{"compound": "MgCd2S2Se", "space_group": "Cm", "system": "neutral Mg interstitial, 36-atom cell, from the pure elements", "method": "DFT (r2SCAN)", "formation energy [eV]": 1.2}